[r2SCAN+rVV10] Mo(110)-(2×1) with 0.5 ML of O in threefold hollow sites, C atom (bonded to 2 O, and to 2 Mo of the surface) of intact adsorbed CO2, surface concentration Γ = 0.89 nm⁻²: shortest C–O bond = 1.26 angstrom, longest C–O bond length = 1.35 angstrom, minimum adsorbate–substrate bond length d(C–Mo) = 2.09 angstrom, longest C–Mo(surf) bond length = 2.39 angstrom, Δz above the uppermost heavy atom of the adsorbate-free surface = 0.4 angstrom
[r2SCAN+rVV10] clean RuAl(110) surface, C atom (bonded to 2 O and C, and to Ru of the surface) of intact adsorbed EtCOOH, surface concentration Γ = 1.00 nm⁻²: shortest C–O bond = 1.36 angstrom, longest C–O bond length = 1.45 angstrom, internuclear distance of the carbon-carbon bond = 1.51 angstrom, adsorbate–substrate bond distance d(C–Ru) = 2.07 angstrom, Δz above the uppermost heavy atom of the adsorbate-free surface = 2.0 angstrom
[r2SCAN+rVV10] Si(100)-(2×1) with two F atoms per dimer, one at each end, C atom (in C2H4O2; bonded to 2 O and C, and to Si of the surface) of reacted acetic acid (inserted into a surface Si-Si bond), surface concentration Γ = 0.85 nm⁻² (remark: other products may be lower): shortest C–O bond = 1.41 angstrom, longest C–O bond length = 1.43 angstrom, internuclear distance of the carbon-carbon bond = 1.51 angstrom, adsorbate–substrate bond distance d(C–Si) = 1.93 angstrom, Δz above the uppermost heavy atom of the adsorbate-free surface = 0.0 angstrom
[r2SCAN+rVV10] bare TiN(100), C atom (in C5H9O2; bonded to 2 O and C) of reacted tBuCOOH (split into C5H9O2 (on Ti) and H (on Ti)), coverage 0.86 per nm² (remark: other products may be lower): shortest C–O bond = 1.26 angstrom, longest C–O bond length = 1.27 angstrom, internuclear distance of the carbon-carbon bond = 1.52 angstrom, Δz above the uppermost heavy atom of the adsorbate-free surface = 2.6 angstrom